compound & system & theory & length of the new P-Ga bond in the product [Å] & length of the new H-P bond in the product [Å] \\
\hline
unpassivated clean GaAs(110) surface & reaction PH3(g) → PH2* + H* (dissociative adsorption; PH2 goes to the Ga atom and H to the P atom) at two bonded surface atoms (bare Ga and bare P), cell cross-section 1.35 nm² parallel to the surface & r²SCAN+rVV10 & 2.33 & 1.42 \\